NiIrSb (P4/nmm), 193Ir Mössbauer spectrum by r2SCAN → Ir Mössbauer shift δ (w.r.t. Ir metal) -2.01 mm/s
Ni3AsSe (Pmc2_1) by r2SCAN → density of states at the Fermi level 0.74 per eV per atom
K2Na2TeS (P4mm) by r2SCAN+rVV10 → electric field gradient Vzz at S -0.98 ×10²¹ V/m², (Vxx − Vyy)/Vzz at the S site 0.00, magnitude of the S quadrupole coupling constant 1.64 MHz, frequency of the uppermost S NQR line 0.819 MHz
La6PdIn2 (P-62m) by r2SCAN → volume 32.5 Å³/atom
RbVWO6 (P312) by r2SCAN → conduction-band effective mass 1.40 m0
YCo(CN)6 (P63/mmc) by r2SCAN → bandgap pressure coefficient αP 25.9 meV/GPa, calculated band-gap deformation potential dE_g/d ln V -1.42 eV, bulk modulus (K) 55.1 GPa
K2ReBr2Cl4 (C2/m) by r2SCAN+rVV10 → chlorine 3p occupation number per atom 5.5, barycentre of the filled part of the Cl 3p band referenced to the valence band edge Ev -2.90 eV
La11Mg9Co4 (Cmmm) by r2SCAN → electric field gradient Vzz at Co -2.16 ×10²¹ V/m², (Vxx − Vyy)/Vzz at the Co site 0.78, magnitude of the Co quadrupole coupling constant 21.9 MHz, frequency of the uppermost Co NQR line 4.39 MHz